hexagonal WC (space group P6̄m2), +2.4% axial strain along [11̄00] at fixed cross-section by LDA => average DOS within approximately ±0.2 eV of the Fermi level 0.156 states/eV per atom, avg. Fermi velocity vF 5.337 10⁵ m/s, E_strained − E_unstrained 12.91 meV per atom, σ (uniaxial, tension positive) 16.85 GPa
Nb₅Se₄ (space group I4/m), +3% (110) biaxial strain by r2SCAN => average DOS within approximately ±0.2 eV of the Fermi level 0.513 states/eV per atom, E_strained − E_unstrained 21.48 meV per atom, average of the two in-plane principal stresses (tension taken as positive) 5.766 GPa
WGe₂ (space group I4/mmm), +3.6% (001) biaxial strain by MS0 => average DOS within approximately ±0.2 eV of the Fermi level 0.224 states/eV per atom, avg. Fermi velocity vF 4.052 10⁵ m/s, E_strained − E_unstrained 59.27 meV per atom, average of the two in-plane principal stresses (tension taken as positive) 14.68 GPa
Ti2Te (space group P63/mmc) by AM05 => average DOS within approximately ±0.2 eV of the Fermi level 0.658 states/eV per atom, Hill shear modulus 60.11 GPa, aggregate Young's modulus Y (VRH) 150.9 GPa, elastic constant C11 153.7 GPa, elastic constant C12 60.32 GPa, elastic constant C13 73.63 GPa
Al₃Mo₂ (space group I4/mmm), at 6 GPa by LAK => average DOS within approximately ±0.2 eV of the Fermi level 0.438 states/eV per atom
LiNi₂Co (space group P4/mmm) by LDA => average DOS within approximately ±0.2 eV of the Fermi level 0.834 states/eV per atom, avg. Fermi velocity vF 3.049 10⁵ m/s, spin polarization near the Fermi level -48.79 %, largest on-site spin moment 1.527 μ_B
PbY₃C (space group Pm3̄m), ε_biax = +1.6% in the (110) plane, all other strains zero by PBEsol => average DOS within approximately ±0.2 eV of the Fermi level 0.471 states/eV per atom, E_strained − E_unstrained 7.222 meV per atom, average of the two in-plane principal stresses (tension taken as positive) 3.106 GPa
IrCr₃ (space group Pm3̄n) by GAM (remark: doubtful: the average over energy may be far from the value at the Fermi level itself, and can even change the other way) => average DOS within approximately ±0.2 eV of the Fermi level 1.573 states/eV per atom
Pd4Au5 (space group I4/mmm) by r2SCAN => average DOS within approximately ±0.2 eV of the Fermi level 0.468 states/eV per atom
GdH₃ (space group P6₃/mmc), ε_biax = +2% in the (0001) plane, all other strains zero by PBEsol+SOC => average DOS within approximately ±0.2 eV of the Fermi level 0.038 states/eV per atom, largest on-site spin moment 6.759 μ_B, maximum absolute local orbital moment 0.017 μ_B
Ge₃Si₄C₃ (space group Cm), at 4 GPa by PBEsol (remark: doubtful: it relaxed to a cell whose proportions differ from the given one's by over 8%) => average DOS within approximately ±0.2 eV of the Fermi level 0.134 states/eV per atom
B1 CdTe, +1.5% (110) biaxial strain by AM05 => average DOS within approximately ±0.2 eV of the Fermi level 0.481 states/eV per atom, avg. Fermi velocity vF 5.792 10⁵ m/s, E_strained − E_unstrained 2.762 meV per atom, average of the two in-plane principal stresses (tension taken as positive) 1.101 GPa
In₄AgNi₂ (space group R3̄m) by WC => average DOS within approximately ±0.2 eV of the Fermi level 0.475 states/eV per atom
ZnAu₂Ti (space group P4/mmm) by r2SCAN => average DOS within approximately ±0.2 eV of the Fermi level 0.499 states/eV per atom, avg. Fermi velocity vF 6.019 10⁵ m/s, spin polarization near the Fermi level 33.19 %, largest on-site spin moment 0.913 μ_B
D019 Co₃Mo, +1% (0001) biaxial strain by mBEEF => average DOS within approximately ±0.2 eV of the Fermi level 0.708 states/eV per atom, spin polarization near the Fermi level 24.96 %, largest on-site spin moment 0.686 μ_B
SnAgNi₂ (space group Ama2) by r2SCAN => average DOS within approximately ±0.2 eV of the Fermi level 0.608 states/eV per atom